First-principles data

When a freestanding sheet of monoclinic NbMo2SSe5 (Cm) (1-layer) is calculated with r²SCAN+rVV10 (remark: doubtful: it includes the strain energy of another functional's geometry), the formation energy per atom is -0.8 eV/atom.
When Po4S5O3 (P-43m) is calculated with rSCAN (remark: doubtful: it includes the strain energy of another functional's geometry), the formation energy per atom is 0.0 eV/atom.
When tetragonal SrMgPt2Zn (I-4m2) is calculated with PBEsol, the formation energy per atom is -0.7 eV/atom.
We ran PBEsol on La2Cu4AsP2 (C2221) and found that its formation energy per atom is -0.7 eV/atom.
We ran r²SCAN on triclinic Fe4PdNi7 (P-1) and found that its formation energy per atom is 0.0 eV/atom.
We ran PET-OMat-S (machine-learned potential) on rhombohedral Ga3Al2P2Sb3 (R3m) and found that its formation energy per atom is -0.2 eV/atom.
We ran PET-OMat-S (machine-learned potential) on orthorhombic TiNb5Co6 (Immm) and found that its formation energy per atom is -0.2 eV/atom.
When rhombohedral Sn3Se4 (R-3m) is calculated with OFR2 (remark: doubtful: it includes the strain energy of another functional's geometry), the formation energy per atom is -0.4 eV/atom.